With PBEsol on r2SCAN geometries, we obtain for Y migration by the vacancy mechanism in IrSi [Pnma] (on Ir's site, paired with a vacancy of Ir, axes b < a < c) (remark: not checked against measurements; the whole cell distorts, so it may depend on the cell's size; an upper bound; activation energies built on it missed their lab check) a migration barrier (along [010]) of 2.49 eV, a upper bound on the migration barrier (within the (001) plane) of 3.39 eV and a upper bound on the migration barrier (in all three dimensions) of 3.39 eV.

With DFT (r2SCAN), we obtain for Ir migration by the vacancy mechanism in Nb2N [P-31m] (on Nb's site, paired with a vacancy of Nb) (remark: not checked against measurements; activation energies built on it missed their lab check) a migration barrier (within the (001) plane) of 2.93 eV, a upper bound on the migration barrier (in all three dimensions) of 3.07 eV and a top of the highest hop in which the guest moves (above the lowest guest-vacancy pair) of 2.23 eV.

With DFT (r2SCAN), we obtain for Ga migration by the interstitial mechanism in RuSi [Pm-3m] (remark: not checked against measurements; sensitive to the numerical settings) a migration barrier (in all three dimensions) of 1.38 eV, a solution energy at the highest saddle (against bulk Ga) of 8.09 eV and a migration barrier as a true interstitial, never resting on a host atom's site of 1.27 eV.

With RPBE on r2SCAN geometries, we obtain for rhenium diffusion via vacancies in CNb [Fm-3m] (on Nb's site, paired with a vacancy of Nb) (remark: not checked against measurements; the ideal crystal is unstable in this method; activation energies built on it missed their lab check) a migration barrier (in all three dimensions) of 4.28 eV and a top of the highest hop in which the guest moves (above the lowest guest-vacancy pair) of 3.55 eV.